Calculated properties

According to r²SCAN on HSE06 geometries, the barium–tin complex (Ba_{Hf}–Sn_{Hf}) in m-HfO2 (charge -1, spin 1/2, about C1 symmetry, nucleus: Sn with 6 O at 1.99 to 2.15 Å, part of the defect, 2.91 Å from the atom with the most spin) (remark: the isotropic part lacks core polarization) has a Fermi contact term of the ¹¹⁹Sn hyperfine interaction of 116 MHz and an anisotropic part (A∥ − a)/2 of the ¹¹⁹Sn hyperfine interaction of 4.61 MHz.
According to r²SCAN, Li substituting for Ga at a c-type threading screw dislocation (TSD) in hexagonal gallium nitride GaN [P63mc, hexagonal] (Burgers vector [0001], line along [0001], lowest core structure found, one defect per 10.4 Å of line) (remark: not checked against measurements) has a (+1/0) transition level above the bulk valence band maximum for the defect at the dislocation core of 1.52 eV, a (0/-2) transition level above the bulk valence band maximum for the defect at the dislocation core of 1.89 eV, a Fermi level above the bulk VBM at which the defect in the bulk changes between charge states 0 and -1 of 0.25 eV and a Fermi level above the bulk VBM at which the defect in the bulk changes between charge states -1 and -2 of 0.73 eV.
At the r²SCAN level, the vacancy–hydrogen complex (V_{Be}–H_{i}) in wurtzite BeO (charge 0, C1 symmetry, local vibrational mode: the only one, mainly a stretch of O-H) (remark: a nearby empty level may soften the modes too much; the neighbours' giving way would lower it by roughly 1%) shows an anharmonic fundamental frequency in the independent-mode approximation of 3142 1/cm, a ν_anh(0→2) of 6040 1/cm, an anharmonic fundamental wavenumber with deuterium substituted for hydrogen of 2333 1/cm, an anharmonic H/D frequency ratio of 1.347 and a relative anharmonic shift from the harmonic wavenumber of -6.6 %.
At the HSE level, the O-substituted N dangling bond (three Ga back-bonds) near the Si3N4/polar GaN interface (1.1 Å into the GaN from interface 2, the N face, (000-1), of GaN against Si3N4) (remark: one site in one model; a metastable level; the carrier is trapped on other atoms nearby; this method missed its lab check) shows an ε(+1/0) − E_VBM, GaN of 0.74 eV.